Simulation summary

Ti6N5 (space group C2/m, No. 12) by DFT-r2SCAN => atomic volume 10 Å^3/atom
MoIn4 (space group Im-3m, No. 229), start: PBEsol by G0W0@PBEsol => τe at 2 eV (G₀W₀, PBEsol starting point) 14.4 fs, electron λ_inel (2 eV, G₀W₀ on PBEsol) 6.4 nm, G0W0/PBEsol hot-hole lifetime at 2 eV 4.4 fs, hole λ_inel (2 eV, G₀W₀ on PBEsol) 3.0 nm, electron λ_inel (5 eV, G₀W₀ on PBEsol) 2.0 nm